First-principles data

We ran r2SCAN meta-GGA on Li2RaBaH6 in #123 and found that its cell volume per atom is 13.4 Å³ per atom.